DFT results

| Crystal | Symmetry | System | Functional | Result |
|---|---|---|---|---|
| Bi2SbSe3 | P-3m1 | (0001) slab, Se-terminated, with Bi, Se, Bi, Se and Sb beneath | r²SCAN+rVV10 | work function 4.92 eV |
| Zn4SeS3 | P-43m | S migration by the vacancy mechanism, charge: -2, path: the easiest | HSE06 on a learned potential's paths | migration barrier 1.58 eV |